Computed values

When the point defect Ag_Zn (site 1 of 3) in Zn2Ni3Ti (space group P-3m1, No. 164) (1 in 12) is calculated with r²SCAN, the density of states within about 0.4 eV of the Fermi level is 0.659 states/eV per atom.